Calculated properties

r2SCAN ΔSCF on r2SCAN+rVV10 geometries run on TMS-functionalized α-cristobalite SiO2(101) with 2.4 O-TMS and 2.4 OH per nm², C atom (in a molecule with no bond to the surface; bonded to 2 H and 2 C; one of 2 alike) of intact adsorbed BuOH, adsorption density 0.61 nm⁻² (remark: not checked against measurements; one of several forms of this termination) finished: core-level C 1s binding-energy shift (relative to C bonded to 2 H and 2 C in gaseous BuOH, a mean over 2 such atoms) = -1.03 eV, initial-state part of the C 1s shift (relative to C bonded to 2 H and 2 C in gaseous BuOH, a mean over 2 such atoms) = -0.12 eV, final-state (screening) part of the C 1s shift (relative to C bonded to 2 H and 2 C in gaseous BuOH, a mean over 2 such atoms) = -0.91 eV